Task: estimate the DD-PBE0 on HSE06 geometries result for N in an interstitial position in monoclinic HfO2 (No. 14) (q = 0, S = 1/2, approximately C1 symmetry).
Answer: net spin on all the Hf atoms -0.01 electrons, net spin on all the N atoms 0.70 electrons and net spin on all the O atoms 0.30 electrons